DFT results

PBEsol with the coupling to phonons gives ZrBeZn [P63mc] a Sommerfeld coefficient of 2.50 mJ/(mol K²).
PBEsol, at 300 K with vibrations gives CaTi3N4 [R-3m] a vibrationally corrected PBEsol equilibrium volume at 300 K of 10.33 Å³ per atom.
r2SCAN meta-GGA predicts that ThIr2Ge2 (thorium iridium germanide) [I4/mmm] has a theoretical density of 13.91 g/cm³, a decomposition energy ΔE_d (compound minus competing phases) of 81 meV/atom, a cohesive energy of the solid of 6.39 eV atom⁻¹ and a density of states at the Fermi level of 0.39 per eV per atom.
a calculation of effective masses (r2SCAN on HSE06+D3's structure, without spin-orbit coupling) predicts that SnS2 [C2/m] (remark: or more) has an effective hole mass m_h* along the direction of largest mass of 50 m₀.